First-principles data

Compound & Case & Functional & Remark & Result \\
\hline
the reaction CH2CH* → CH2C* + H* on Si-terminated CoSi2(111) & - & r²SCAN+rVV10//rev-vdW-DF2 & not checked against measurements & reaction energy for separately adsorbed reactants and products 0.79 eV \\
gas-phase DEA reaction BF2Cl + e⁻ → BF2 + Cl⁻ & - & PBE0-D3(BJ)//ωB97X-D3(BJ) & not checked against measurements & reaction threshold energy from thermochemistry at 0 K 1.64 eV \\
the aqueous cleavage of the Ge-Si bond of GeH2(SiH3)-SiH3 (a cluster model of SiGe) by F⁻ & 3 further explicit waters, etchant at 1 mol/L, direct path with no adduct & ωB97M-V/SMD//B3LYP-D4 & this method missed its lab check & Gibbs free energy of the reactant complex relative to the separated reactants at 25 °C 36.4 kJ mol⁻¹; Gibbs energy of the first transition state relative to the separated reactants (Ge-F forms, Ge-O forms and Ge-Si breaks, 25 °C) 168.5 kJ/mol; relative free energy of the post-cleavage intermediate carrying a new group on its center (25 °C, sum of isolated reactants set to zero) 163.0 kJ mol⁻¹; ΔG‡(TS2, H transfer) measured from the separated reactants at 25 °C 165.1 kJ mol⁻¹; relative free energy of the product complex (PC) at 25 °C, with the sum of the isolated reactants set to zero 54.2 kJ mol⁻¹ \\
underdense amorphous InGaZnO4 of density 5.53 g/cm³ & In atom (with a share of the trapped electrons; neighbours O at 2.17, 2.22, 2.23 and 2.27 Å; nearest metal Ga at 2.73 Å; 1.53 Å from the defect) at an O vacancy (charge 0; the missing O was bonded to 2 In and 1 Ga; nearest metals In at 1.5 Å, Ga at 1.7 Å, In at 2.5 Å, Zn at 3.2 Å and In at 3.5 Å) & DFT-r2SCAN & not checked against measurements; a learned potential made the glass; with the core hole its sign may differ & initial-state chemical shift of the In 1s binding energy from its mean in the defect-free film 0.23 eV; ΔEB(In 1s, initial state) with respect to the same site in the defect-free cell 0.48 eV \\
gas-phase reaction TiCp2Cl2 + SiH4 → TiCp2HCl + SiH3Cl & - & transition-state theory on ωB97M(2)//PBE0-D3(BJ) & not checked against measurements & common logarithm of the pseudo-unimolecular rate constant in s⁻¹ at 200 °C with the co-reactant at 100 Pa -10.9; common logarithm of the pseudo-unimolecular rate constant in s⁻¹ at 300 °C with the co-reactant at 100 Pa -8.5; common logarithm of the pseudo-unimolecular rate constant in s⁻¹ at 400 °C with the co-reactant at 100 Pa -6.8 \\
hydroxylated α-Al2O3(0001), with 15.3 bridging OH per nm² & Cl atom (in Cl3Hf; bonded to Hf; accepting an H bond from O; Cl-Hf 2.44 Å) of the adsorbed product of the step O-H* + HfCl4 → O-HfCl3* + HCl, coverage 0.73 per nm² & r²SCAN on r²SCAN+rVV10 geometries & the product may have lower forms & ground-state q_Bader(Cl) -0.69 e; Bader charge of Cl with the core hole (hole charge included) 0.06 e; Bader electrons gained by the adsorbate upon core-hole creation (overestimates the charge transfer) 0.19 \\
the aqueous oxidation of the Ge-Si bond of GeF3-SiH3 (a cluster model of SiGe) by HO2⁻ & 3 further explicit waters, etchant at 1 mol/L, multistep oxidation & PBE0-D3(BJ)/SMD//B3LYP-D4 & this method missed its lab check; no saddle was found, so a constrained structure stands in for it; in ωB97M-V/SMD it lies below a neighboring minimum, so is no barrier from that side & Gibbs energy of the first transition state relative to the separated reactants (Si-O forms and Ge-Si breaks, 25 °C) 12.5 kJ/mol \\
one N atom replacing one O atom in a-In2O3 & O site, first coordination shell in the undefected structure: 3 In at 2.02, 2.10, 2.16 Å & DFT-HSE06 & a learned potential made the glass; not checked against measurements, and a related check on crystals missed; a single hole may be bound too weakly; one site in one model & Ec − ε(+/0) 0.48 eV; Ec − ε(0/-) -0.12 eV; ε(+/0) − Ev 1.65 eV; ε(0/-) − Ev 2.25 eV \\